We ran r2SCAN meta-GGA on AlCu$_2$Mo (P4/mmm, no. 123) and found that its atomic volume is 13.3 Å^3/atom.

When Ge$_5$Sn (I$\bar{4}$m2, no. 119) is calculated with r²SCAN+D3(BJ), the atomic volume is 24.4 Å^3/atom.

We ran SCAN on CaMg$_2$Ni$_2$ (I4/mmm, no. 139) and found that its atomic volume is 18.6 Å^3/atom.

When S$_2$Se$_2$TiW (R3m, no. 160) is calculated with r²SCAN+rVV10, the atomic volume is 19.9 Å^3/atom.

We ran MACE-MPA-0 (machine-learned potential) on CdPb$_3$Sn$_2$Te$_6$ (C2/m, no. 12) and found that its atomic volume is 33.4 Å^3/atom.

We ran MACE-MPA-0 (machine-learned potential) on IrSiY$_2$ (Amm2, no. 38) and found that its atomic volume is 22.2 Å^3/atom.

We ran HISS+SOC on I$_3$Rb$_2$Tl (Immm, no. 71) (+0.75% (001) biaxial strain) and found that its atomic volume is 48.5 Å^3/atom.

When AlCuNiTi (F$\bar{4}$3m, no. 216) (at a pressure of 8 GPa) is calculated with EAM (force field), the atomic volume is 13.2 Å^3/atom.

When AlRu$_5$ (P$\bar{6}$2m, no. 189) is calculated with PET-OMat-S (machine-learned potential), the atomic volume is 13.8 Å^3/atom.

We ran r2SCAN meta-GGA on B20 GeRu (P2$_1$3, no. 198) (+1% [110] uniaxial strain) and found that its atomic volume is 14.4 Å^3/atom.

We ran GGA-PBEsol on Ba2CaB2Se6 (C2/m) and found that its atomic volume is 26.5 Å^3/atom.

We ran AM05 on Pb$_5$S$_2$Se$_2$Te (R3m, no. 160) (+1% [0001] uniaxial strain) and found that its atomic volume is 28.4 Å^3/atom.

We ran PET-OMAD-S (machine-learned potential) on CaS$_5$Zn$_4$ (I$\bar{4}$m2, no. 119) and found that its atomic volume is 21.1 Å^3/atom.

When O$_6$OsSr$_2$ (P$\bar{3}$, no. 147) is calculated with SevenNet-l3i5+D3(BJ) (machine-learned potential), the atomic volume is 13.0 Å^3/atom.

We ran r2SCAN meta-GGA on TiZr (P$\bar{6}$m2, no. 187) (superlattice period 1 + 1) and found that its atomic volume is 20.5 Å^3/atom.

When BeZn4S4Se (R3m) is calculated with GGA-PBEsol, the atomic volume is 18.8 Å^3/atom.